HSEsol+SOC predicts that an isolated sheet of HBiSe₂O₆ (space group Cc) (1 ML) has an ionization potential of 7.0 eV.

GGA-PBEsol predicts that La$_\text{Eu}$ in tetragonal europium hydride chloride (space group P4/nmm, No. 129) (1 out of 8) has a computed HOMO-LUMO energy gap ΔE$_{HL}$ of 0.000 eV.

rigid-ion Morse (force field) gives SrCa2O3 (space group P-3m1) (remark: without LO-TO splitting) a highest phonon wavenumber at q = 0 (without LO–TO splitting) of 542 1/cm.

r²SCAN gives Rb$_\text{Ba}$ (site 1 of 2) in 6H-barium ruthenate (1 out of 6) a ΔE$_{sub}$ of 3.4 eV.

TM predicts that hexagonal Al$_3$GeMnSiY$_3$ (space group P$\bar{6}$, No. 174) (remark: doubtful: it includes the strain energy of another functional's geometry) has a formation energy referenced to the P$\bar{6}$2m phases of Y$_3$MnAl$_3$Si$_2$ and Y$_3$MnAl$_3$Ge$_2$ of 0.207 meV/atom.

r²SCAN gives the (101) surface of MnAu4Ag (space group P4/mmm) (9.4 Å film) (remark: not the ground state; doubtful) a DOS within ~0.2 eV of E$_F$ of 0.351 states/eV per atom and an electron spin polarization in an energy window around E$_F$ of -0.73 %.

LDA gives Cd$_\text{Pd}$ (site 1 of 6) in trigonal Co$_4$Pd$_3$ (space group P3m1, No. 156) (16.7% Cd doping) a DOS within ~0.4 eV of E$_F$ of 1.156 states/eV per atom, an electron spin polarization in an energy window around E$_F$ of -60.86 %, a total spin moment m$_s$ of the cell of 15.25 μB and a largest single-site spin moment (m$_{max}$) of 1.914 μB.

HSE12s gives tetragonal Co$_2$Pt$_3$(110) (space group I4/mmm, No. 139) (7.6 Å slab) a vacuum work function of 4.8 eV.

r²SCAN gives Co$_\text{Pd}$ in trigonal In$_3$Pd$_2$ (space group P$\bar{3}$m1, No. 164) (1 out of 12) a unit cell dimension a of 4.539 Å, a c-axis length of 5.536 Å, a mean distance between the dopant and its 11 nearest neighbours of 2.828 Å and a relative change in mean atomic volume of -1.065 %.

r²SCAN gives tetragonal Ba$_4$PSn (space group P4/mmm, No. 123) a unit cell dimension a of 5.683 Å and a c-axis length of 8.035 Å.

r²SCAN predicts that neutral v$_\text{Te}$ (next to 3 Ga) in tetragonal CuGa$_5$Te$_8$ (space group P$\bar{4}$2m, No. 111) (28-atom simulation cell) has an average outward relaxation of the first-neighbor shell around the defect of -0.572 Å and a largest host-atom relaxation distance of 1.072 Å.

HISS+SOC predicts that the (010) surface of InGa4AlSb6 (space group Cm) (6.5 Å film) has an electron affinity of 4.3 eV.